Simulation summary

formula & case & method & remark & infrared intensity (per cell, field normal to the surface) [km/mol] \\
\hline
α-cristobalite SiO2(101) with 4.9 single silanols per nm² & band of the O-H stretch of hydrogen-bonded OH2 bonded to Y (one mode per cell) at the reacting site before the step Y-O-H* + HfCl4 → Y-O-HfCl3* + HCl (earlier: YCp3 binds at O-H and loses Cp as CpH, then H2O replaces the grafted group's Cp with OH, releasing CpH (twice)), 1.6 nm² cell & r2SCAN+rVV10 & not checked against measurements; one OH had gained or lost an atom beforehand, which the equation doesn't show; noisy force constants & 140 \\